Calculated properties

## amorphous InGaZnO4 cooled from the melt at 3 K/ps, In atom (bonded to 5 O; 2.94 Å from the defect) at interstitial H (charge +1; as a hydroxyl; nearest metals Zn at 2.3 Å, Zn at 2.4 Å, Zn at 2.5 Å, Ga at 2.6 Å and In at 2.9 Å)
r2SCAN meta-GGA results
remark: not checked against measurements; a learned potential made the glass; includes a lasting rearrangement of the glass; without the cell's charged background, about 0.2 eV higher per unit of positive charge; with the core hole its sign may differ
initial-state ΔBE(In 1s) vs. the In mean in the defect-free film: -0.23 eV
initial-state In 1s core-level shift (CLS) from the same atom's binding energy in the pristine structure: 0.01 eV

## hydroxyl-covered monoclinic HfO2(-111) with OH densities of 2.3 nm⁻² (terminal) and 2.3 nm⁻² (bridging), surface Hf atom (bonded to 6 O, and to Cl of the adsorbate; 1.9 Å below the adsorbate-free surface's top heavy atom; one of 2 alike) beside the adsorbed product of the step O-MoCl4* + H2O → O-MoCl3(OH)* + HCl (earlier: MoCl5 binds at O-H and loses Cl as HCl), coverage = 0.76/nm2
r²SCAN on r²SCAN+rVV10 geometries results
remark: the product may have lower forms
Hf Bader charge (ground state): 2.62 e
Q_Bader of Hf (final state, incl. core-hole charge): 2.75 e
initial-state Hf 4f7/2 CLS range over like atoms (max − min): 0.16 eV

## the reaction Rh(cod)(Cp)* → Rh(cod)* + (Cp)* on Rh(211) precovered with 7.9 NH per nm², 1.78 nm² cell, cod: 1,5-cyclooctadiene
r²SCAN+rVV10//rev-vdW-DF2 results
remark: the same calculation in rev-vdW-DF2 missed its lab check on clean surfaces' barriers; the slab's lower magnetic state isn't used; it binds differently on the clean surface
difference in gas-referenced transition-state energy between the covered and clean surfaces (covered − clean): 4.12 eV

## stibnite (antimony sulfide), sulfur-site carbon (CS), Wyckoff position 4c, 3-fold coordinated by Sb, mean distance 2.72 Å, elemental reservoirs
HSE06 hybrid DFT results
remark: not checked against measurements
defect formation energy with EF halfway between the VBM and CBM: 3.87 eV
equilibrium charge state for a mid-gap Fermi level: 2 e
defect formation energy at the valence band maximum (q = +2): 2.03 eV
defect formation energy at the valence band maximum (q = 0): 3.89 eV
defect formation energy at the valence band maximum (q = -2): 5.84 eV

## the reaction H2O* + Br* → HBr* + OH* on Mo(321) precovered with 6.3 Br per nm², 1.11 nm² cell
optB88-vdW//rev-vdW-DF2 results
remark: the same calculation in rev-vdW-DF2 missed its lab check on clean surfaces' barriers; the saddle has no imaginary mode on a rigid slab; the saddle is mainly another motion than the bond's breaking; it binds differently on the clean surface
difference in gas-referenced transition-state energy between the covered and clean surfaces (covered − clean): 0.91 eV

## alpha-aluminum oxide [R-3c], carbon-carbon pair (CAl–CAl), spin-1/2 center with charge +3 and roughly C1 symmetry
r²SCAN on HSE06 geometries results
spin population summed over all Al atoms: -0.02 electrons
spin population summed over all C atoms: 0.00 electrons
spin population summed over all O atoms: 1.02 electrons

## amorphous In-Zn mixed oxide with a molar In-to-Zn ratio of 1:5, Zn atom (bonded to 4 O; 3.78 Å from the defect) at an O vacancy holding one H (charge -1; as H on metal; the missing O was bonded to 1 In and 3 Zn; nearest metals Zn at 1.6 Å, Zn at 1.9 Å, In at 2.1 Å, Zn at 2.5 Å and Zn at 3.1 Å)
HSE06 on r²SCAN geometries results
remark: such values missed their lab check; a learned potential made the glass; it may ionize in a larger cell; metals trap two of the electrons, and in HSE06 such forms are almost never as stable as charge +1
⁶⁷Zn quadrupole coupling C_Q (eQV_zz/h): 16.7 MHz

## amorphous In-Ga mixed oxide with a molar In-to-Ga ratio of 2:1, O atom (bonded to 1 In and 2 Ga at 1.87 to 2.18 Å), undefected host, quenched structure no. 6
r2SCAN meta-GGA results
remark: such values missed their lab check; a learned potential made the glass
C_Q (e²qQ/h) of ¹⁷O: 5.91 MHz
EFG asymmetry parameter η: 0.52

## zirconium carbide [Fm-3m], interstitial magnesium diffusion
optB86b-vdW on r²SCAN geometries results
remark: not checked against measurements
Em (3D): 1.48 eV
formation energy of the highest transition state for Mg migration, referenced to bulk Mg: 8.34 eV

## the gas-phase oxidative addition PtCl2(CO) + GeH4 → PtH(GeH3)Cl2(CO)
r²SCAN-D4 on a saddle from the learned potential OrbMol-v2 results
remark: not checked against measurements; DFT didn't confirm this saddle
Eel(TS) − Eel(separated reactants) for singlet step 2 of 2: -86.1 kJ mol⁻¹

## low quartz (silica), carbon-sodium pair (C_O–Na_i), charge-state-specific ground-state geometry
HSEsol results
remark: not checked against measurements
defect relaxation volume for q = 0: 25.2 Å3

## wurtzite aluminum nitride [P63mc], aluminum-site platinum (PtAl), charge -2, spin 1/2, about C1 symmetry, nucleus: N with 3 Al at 1.80 to 1.85 Å and 1 Pt at 2.18 Å, 2.18 Å from the atom with the most spin
HSE06 hybrid DFT results
principal component of A(¹⁴N) with the smallest absolute value: 5.70 MHz
¹⁴N HFC principal value Aii (second largest in magnitude): 5.92 MHz
¹⁴N HFC tensor principal value of greatest magnitude: 20.5 MHz
core contribution to A_iso(¹⁴N): -4.52 MHz